When N_Se in Ba2B4Se13 (P2_1/c) (site 4e at 0.09 0.12 0.49) is calculated with r2SCAN with HSE06 band edges, the (0/1−) acceptor level above the valence band is 0.95 eV and the (0/1−) acceptor level below the conduction band is 1.29 eV.

When Vac_Y in T-TaYO4 is calculated with HSE06 (remark: further charges may be stable), the (3+/1+) transition level above the valence band is 0.83 eV, the (3+/1+) transition level below the conduction band is 5.22 eV, the (1+/0) donor level above the valence band is 1.01 eV, the (1+/0) donor level below the conduction band is 5.05 eV, the (0/1−) acceptor level above the valence band is 1.19 eV and the (0/1−) acceptor level below the conduction band is 4.87 eV.

We ran DD-RSH-CAM on interstitial Li in Au2(SeO3)2(SeO4) (Cmc21) (remark: further charges may be stable) and found that its (1+/0) donor level above the valence band is 3.01 eV and its (1+/0) donor level below the conduction band is 0.97 eV.

We ran HSE06 on Sr_i in Sr3GeO5 (P4/ncc) (remark: further charges may be stable) and found that its (2+/0) transition level above the valence band is 3.20 eV and its (2+/0) transition level below the conduction band is 1.42 eV.

We ran HSE06 on Al_C in rhombohedral B4C (R-3m) (site 3a at 0 0 0) and found that its (1+/0) donor level above the valence band is 0.91 eV, its (1+/0) donor level below the conduction band is 1.62 eV, its (0/1−) acceptor level above the valence band is 1.92 eV and its (0/1−) acceptor level below the conduction band is 0.61 eV.

When Ba_Cs in Na8CsB21O36 (I-4) is calculated with r2SCAN with HSE06 band edges, the (1+/0) donor level above the valence band is 5.31 eV, the (1+/0) donor level below the conduction band is 1.24 eV, the (0/1−) acceptor level above the valence band is 6.36 eV and the (0/1−) acceptor level below the conduction band is 0.20 eV.

We ran HSE06 on Si on Ga's site in monoclinic GaAlO3 (C2/m) and found that its (1+/0) donor level above the valence band is 5.14 eV and its (1+/0) donor level below the conduction band is 0.05 eV.

We ran HSE06 on Pm_Hg in HgMg2S3 (Fdd2) (remark: 4f levels left out) and found that its (1+/0) donor level above the valence band is 2.70 eV and its (1+/0) donor level below the conduction band is 0.04 eV.

When interstitial F in Ca2NF (Fd-3m) is calculated with r2SCAN with HSE06 band edges, the (0/1−) acceptor level above the valence band is 0.75 eV and the (0/1−) acceptor level below the conduction band is 2.25 eV.

When Vac_O in tetragonal WBaO4 is calculated with r2SCAN with HSE06 band edges (remark: further charges may be stable), the (2+/0) transition level above the valence band is 3.45 eV, the (2+/0) transition level below the conduction band is 2.87 eV and the (0/1−) acceptor level below the conduction band is 0.53 eV.

When H_i in cubic FeSe2 is calculated with r2SCAN with HSE06 band edges, the (1+/0) donor level above the valence band is 1.57 eV and the (1+/0) donor level below the conduction band is 0.01 eV.

When Mn on Ga's site in HgGa4As4Se (R3m) (site 3a at 0 0 0.8) is calculated with r2SCAN+rVV10 with HSE06 band edges, the (0/1−) acceptor level above the valence band is 0.11 eV and the (0/1−) acceptor level below the conduction band is 0.88 eV.

We ran HSE06 on Vac_S in Al2MgS4 (R-3m) (remark: further charges may be stable) and found that its (2+/0) transition level above the valence band is 1.31 eV and its (2+/0) transition level below the conduction band is 1.67 eV.

When F_Se in Zn2HgSe3 (Cc) (site 4a at 0.14 0.09 0.4) is calculated with r2SCAN+rVV10 with HSE06 band edges, the (1+/1−) transition level above the valence band is 1.01 eV and the (1+/1−) transition level below the conduction band is 0.43 eV.

We ran HSE06 on Mg on Hf's site next to Sc on Hf's site in monoclinic HfO2 (P21/c) (remark: the host may rearrange around Mg_Hf–Sc_Hf(+2); the host may rearrange around Mg_Hf–Sc_Hf(+1)) and found that its (2+/1+) double donor level above the valence band is 0.37 eV and its (2+/1+) double donor level below the conduction band is 5.32 eV.

We ran r2SCAN with HSE06 band edges on Al_Zn in Ga2ZnSiAs4 (I-42m) and found that its (1+/0) donor level above the valence band is 1.67 eV and its (1+/0) donor level below the conduction band is 0.01 eV.